First-principles data

RhPdNi$_{2}$Ge$_{2}$ [P4mm], ε = +1.5% along [100], all other strain components zero | OFR2 | near-Fermi-level density of states (DOS, window half-width ≈ 0.2 eV) 0.415 states/eV per atom
Hf3TaTi4 [P4/mmm] | AM05 | near-Fermi-level density of states (DOS, window half-width ≈ 0.2 eV) 1.539 states/eV per atom
CuSnZn$_{2}$O$_{4}$ [Imm2], at a pressure of 2 GPa | TASK | near-Fermi-level density of states (DOS, window half-width ≈ 0.2 eV) 0.245 states/eV per atom
ordered Zr$_{0.5}$Hf$_{0.5}$Ga$_{2}$ [P6/mmm] | HSE12 | near-Fermi-level density of states (DOS, window half-width ≈ 0.2 eV) 0.122 states/eV per atom
MnFe [C2/m] | GGA-PBEsol | near-Fermi-level density of states (DOS, window half-width ≈ 0.2 eV) 1.164 states/eV per atom | Fermi velocity averaged over the Fermi surface 3.218 10⁵ m/s
CrRu$_{5}$ [P$\bar{6}$2m] | LAK | near-Fermi-level density of states (DOS, window half-width ≈ 0.2 eV) 0.818 states/eV per atom
V2AlO6 [C2/m] | r²SCAN (remark: doubtful: the average over energy may be far from the value at the Fermi level itself, and can even change the other way) | near-Fermi-level density of states (DOS, window half-width ≈ 0.2 eV) 0.272 states/eV per atom
RbVOI$_{4}$ [C2/m] | r2SCAN+D3(BJ) | near-Fermi-level density of states (DOS, window half-width ≈ 0.2 eV) 0.305 states/eV per atom | DOS spin polarization near E$_{F}$ -33.90 % | maximum local spin moment 1.322 μ_B
Co$_{2}$AgGe$_{4}$ [R$\bar{3}$m] | r²SCAN | near-Fermi-level density of states (DOS, window half-width ≈ 0.2 eV) 0.422 states/eV per atom | polycrystalline shear modulus in the Voigt-Reuss-Hill approximation 42.49 GPa | Young's modulus E in the Hill approximation 113.4 GPa | c$_{11}$ 175.5 GPa | c$_{12}$ 94.42 GPa | c$_{13}$ 64.36 GPa
Co2Pt2Cu3 [C2/m] | GGA-PBEsol | near-Fermi-level density of states (DOS, window half-width ≈ 0.2 eV) 0.994 states/eV per atom | DOS spin polarization near E$_{F}$ -60.35 % | polycrystalline shear modulus in the Voigt-Reuss-Hill approximation 76.14 GPa | Young's modulus E in the Hill approximation 203.5 GPa | maximum local spin moment 1.690 μ_B | VRH Poisson's ratio 0.336
V4RhPt [F-43m], +2.4% biaxial strain in the (001) plane | MS-B86bl | near-Fermi-level density of states (DOS, window half-width ≈ 0.2 eV) 0.831 states/eV per atom
Ti2Ta3V3 [Immm] | N12 | near-Fermi-level density of states (DOS, window half-width ≈ 0.2 eV) 1.647 states/eV per atom
Ir3Pt2Al5 [P4/mmm], +2% biaxial strain in the (001) plane, other dimensions held | SCAN | near-Fermi-level density of states (DOS, window half-width ≈ 0.2 eV) 0.243 states/eV per atom
NiCuAsO [P4/nmm] | GGA-PBEsol (remark: doubtful) | near-Fermi-level density of states (DOS, window half-width ≈ 0.2 eV) 0.641 states/eV per atom
HfTiAsSb [P63mc] | GGA-PBEsol | near-Fermi-level density of states (DOS, window half-width ≈ 0.2 eV) 0.667 states/eV per atom | polycrystalline shear modulus in the Voigt-Reuss-Hill approximation 51.52 GPa | Young's modulus E in the Hill approximation 133.4 GPa | c$_{11}$ 144.4 GPa | c$_{12}$ 68.63 GPa | c$_{13}$ 100.9 GPa
PtTe$_{2}$ [P6$_{3}$mc] | HSE | near-Fermi-level density of states (DOS, window half-width ≈ 0.2 eV) 0.224 states/eV per atom
Pb$_{2}$ZrTaO$_{6}$ [Fm$\bar{3}$m] | LDA | near-Fermi-level density of states (DOS, window half-width ≈ 0.2 eV) 0.420 states/eV per atom
1T-TiS$_{2}$, ε_[0001] = -1%, uniaxial | rev-vdW-DF2 | near-Fermi-level density of states (DOS, window half-width ≈ 0.2 eV) 0.184 states/eV per atom | Fermi velocity averaged over the Fermi surface 2.924 10⁵ m/s | energy relative to the unstrained structure 0.420 meV per atom | uniaxial stress (+ tensile, − compressive) -0.454 GPa
RuCuAl2 [P4/mmm] | optB86b-vdW+SOC | near-Fermi-level density of states (DOS, window half-width ≈ 0.2 eV) 0.300 states/eV per atom
TiZn$_{2}$Al$_{5}$ [C2/m], under biaxial strain of +2% in the (010) plane | r²SCAN | near-Fermi-level density of states (DOS, window half-width ≈ 0.2 eV) 0.312 states/eV per atom | energy relative to the unstrained structure 7.412 meV per atom | direction-averaged in-plane stress σ$_{ip}$ (positive for tension) 3.538 GPa
AgZn$_{5}$ [Cmmm], ε = -2.25% along [010], all other strain components zero | HSE | near-Fermi-level density of states (DOS, window half-width ≈ 0.2 eV) 0.272 states/eV per atom | energy relative to the unstrained structure 2.701 meV per atom | uniaxial stress (+ tensile, − compressive) -2.780 GPa
La$_{2}$PdAl [P4/mmm] | r²SCAN (remark: doubtful: it relaxed to a cell whose proportions differ from the given one's by over 8%) | near-Fermi-level density of states (DOS, window half-width ≈ 0.2 eV) 0.752 states/eV per atom | Fermi velocity averaged over the Fermi surface 4.283 10⁵ m/s
PdGaBr$_{6}$ [P$\bar{1}$] | MS-PBEl | near-Fermi-level density of states (DOS, window half-width ≈ 0.2 eV) 0.603 states/eV per atom
Fe$_{7}$Co [Pmmm] | rVV10 | near-Fermi-level density of states (DOS, window half-width ≈ 0.2 eV) 0.857 states/eV per atom | DOS spin polarization near E$_{F}$ 33.13 % | maximum local spin moment 2.564 μ_B | magnetocrystalline anisotropy energy (positive for an easy axis) -0.002 meV per atom | K$_{u}$ -0.035 MJ/m³ | orbital moment m$_{orb}$ of the most strongly magnetic element 0.056 μ_B
Co2HfSi2 [I4/mmm] | LDA | near-Fermi-level density of states (DOS, window half-width ≈ 0.2 eV) 0.526 states/eV per atom
KRuBi$_{2}$O$_{6}$ [R3] | r²SCAN | near-Fermi-level density of states (DOS, window half-width ≈ 0.2 eV) 0.188 states/eV per atom | DOS spin polarization near E$_{F}$ -62.33 % | maximum local spin moment 1.920 μ_B
KReF$_{6}$ [R$\bar{3}$m] | r²SCAN (remark: doubtful: the average over energy may be far from the value at the Fermi level itself, and can even change the other way) | near-Fermi-level density of states (DOS, window half-width ≈ 0.2 eV) 0.735 states/eV per atom
Hf$_{2}$PtNiSi$_{4}$ [Pm], (001)-plane biaxial strain: +1.5%, cell clamped out of plane | AM05 | near-Fermi-level density of states (DOS, window half-width ≈ 0.2 eV) 0.305 states/eV per atom | energy relative to the unstrained structure 7.767 meV per atom | direction-averaged in-plane stress σ$_{ip}$ (positive for tension) 5.621 GPa
Sn2GeSi [R-3m], +1.2% biaxial strain in the (11-20) plane | r²SCAN | near-Fermi-level density of states (DOS, window half-width ≈ 0.2 eV) 0.120 states/eV per atom | direction-averaged in-plane stress σ$_{ip}$ (positive for tension) 1.297 GPa
MoIrCo$_{5}$Al [Amm2] | LDA | near-Fermi-level density of states (DOS, window half-width ≈ 0.2 eV) 1.201 states/eV per atom
Cd$_{2}$Ge$_{3}$ [C2/m] | HSE12s | near-Fermi-level density of states (DOS, window half-width ≈ 0.2 eV) 0.394 states/eV per atom
NbRh [P4/mmm] | r²SCAN | near-Fermi-level density of states (DOS, window half-width ≈ 0.2 eV) 0.790 states/eV per atom | Fermi velocity averaged over the Fermi surface 6.277 10⁵ m/s